Simulation summary

According to r²SCAN+rVV10, a (100)-oriented surface of yttrium scandate in Pnma, no. 62 has a γ<sub>surf</sub> of 1.63 J/m2.

According to DFT-r2SCAN, the yttrium carbide Y<sub>8</sub>C<sub>5</sub> in C2/m, no. 12 has a formation energy of -0.37 eV atom⁻¹.